Calculated properties

4H-silicon carbide (space group P63mc), (Ti_Si–Mg_Si) defect complex, Si_k–Si_k site pair, M(q = 0) = 2 μ_B, M(q = -1) = 1 μ_B by r²SCAN (remark: the spin is unsure; such barriers missed their lab check, and real ones can be far lower) => Marcus barrier height for hole trapping at the defect with charge -1 0.02 eV